ScZn₂CsBr₈ (space group R3̄, no. 148) by r2SCAN+rVV10 -> magnitude of e²qQ/h at the Zn site 11.8 MHz, max. NQR freq. (Zn) 3.53 MHz, Vzz(Sc) -0.168 ×10²¹ V/m², scandium electric field gradient (EFG) asymmetry parameter 0.00, magnitude of e²qQ/h at the Sc site 0.893 MHz, max. NQR freq. (Sc) 0.191 MHz
Au₄Ni₃ (space group I4/mmm, no. 139) by DFT-r2SCAN -> atomic volume 14.5 Å³/atom
magnesium hexafluorotitanate (space group R3̄, no. 148) by DFT-r2SCAN -> electronic band gap at the r2SCAN level without SOC 5.35 eV
La₆GeTe₅ (space group C2/m, no. 12) by r2SCAN+rVV10 -> bulk modulus B 59 GPa
Sc₂TeS₂ (space group Immm, no. 71) by DFT-HSE06 -> computed Eg 1.52 eV
Co₂Sr₂O₅ (space group P1, no. 1) by r2SCAN+U -> mean atoms-in-molecules (AIM) basin volume for Sr 15.7 Å³, mean atoms-in-molecules (AIM) basin volume for Co 9.4 Å³, mean atoms-in-molecules (AIM) basin volume for O 13.6 Å³
BiIn₃ (space group I4/mmm, no. 139) by r2SCAN+rVV10 -> shortest In–Bi bond length 3.36 Å, closest In–In contact distance 3.36 Å
DyCuCd (space group P-62m) by DFT-r2SCAN -> imaginary dielectric function ε2 (interband only) at 3 eV 8.6, imaginary dielectric function ε2 (interband only) at 5 eV 6.4
C₁₁H₁₄N₂O₅ (space group P2₁, no. 4) by DFT-HSE06 -> computed Eg 4.75 eV
CuAg₂GeS₄ (space group Pmn2₁, no. 31) by DFT-r2SCAN -> mean atoms-in-molecules (AIM) basin volume for Ag 21.0 Å³, mean atoms-in-molecules (AIM) basin volume for Cu 13.4 Å³, mean atoms-in-molecules (AIM) basin volume for Ge 13.3 Å³, mean atoms-in-molecules (AIM) basin volume for S 24.2 Å³
IrNiFeNb (space group Pmmm, no. 47) by DFT-r2SCAN -> atomic volume 13.4 Å³/atom
EuPd2(SO4)4 (space group C2/m) by DFT-HSE06 -> computed Eg 0.32 eV
Al₅PtRhLa (space group Imm2, no. 44) by DFT-r2SCAN -> abs. cross section per particle volume (small sphere in water, 400–700 nm) 18 μm²/μm³, abs. cross section per particle volume (small sphere in water, 700–1350 nm) 5.5 μm²/μm³
OsYH₅ (space group Cmcm, no. 63) by DFT-r2SCAN -> electronic band gap at the r2SCAN level without SOC 1.80 eV
SnNaClF₂ (space group P2₁/m, no. 11) by DFT-r2SCAN -> ΔHf -2.29 eV per atom
Ga₂InCa₄ (space group R3̄m, no. 166) by DFT-r2SCAN -> Vzz(In) -0.44 ×10²¹ V/m², indium electric field gradient (EFG) asymmetry parameter 0.00, magnitude of e²qQ/h at the In site 8.13 MHz, max. NQR freq. (In) 1.36 MHz, Vzz(Ga) -0.24 ×10²¹ V/m², gallium electric field gradient (EFG) asymmetry parameter 0.00
TaCu₂Ge (space group P4/mmm, no. 123) by DFT-r2SCAN -> mean ε2 over 800–2500 nm (interband only, no Drude term) 16
CaSr₂GeN (space group P4/mmm, no. 123) by r2SCAN+rVV10 -> CIE 1976 lightness 53, CIE 1976 a* coordinate 7, b* coordinate in CIELAB colour space -8, chroma C* 11
PuPb₂TlCl₈ (space group Pmmm, no. 47) by r2SCAN+rVV10 shifted to the HSE06 gap -> long-wavelength limit of the optical refractive index n∞ 1.91, optical permittivity ε_opt 3.65, refractive index n (λ = 589 nm) 1.95, long-wavelength birefringence 0.020, Δn(589 nm) 0.022, Abbe number 37
Zn₄Ru₂Y₃ (space group C2/m, no. 12) by DFT-r2SCAN -> shortest Ru–Zn bond length 2.50 Å, shortest Y–Ru bond length 2.93 Å, shortest Y–Zn bond length 2.99 Å
lanthanum yttrium sulfide (space group P2₁/m, no. 11) by DFT-HSE06 -> computed Eg 1.70 eV
ErPtGa (space group Pnma) by DFT-r2SCAN -> ⟨q_Bader⟩(Er) 1.67 e, ⟨q_Bader⟩(Pt) -1.79 e, ⟨q_Bader⟩(Ga) 0.12 e
Bi₃Ba₄SbO₁₂ (space group C2/m, no. 12) by r2SCAN + SOC -> spin-splitting energy ΔE (VB) 0.00 meV, valence-band spin-splitting strength αv 0.00 eV Å, conduction-band spin splitting Δc 0.00 meV, k-linear conduction-band spin-splitting coefficient 0.00 eV Å
BiFeLa₃ (space group R3m, no. 160), 57Fe Mössbauer spectrum by r2SCAN+rVV10 -> Fe IS vs. α-Fe -0.32 mm/s, Fe quadrupole splitting -0.16 mm/s, Vzz(Fe) -0.99 ×10²¹ V/m², iron electric field gradient (EFG) asymmetry parameter 0.00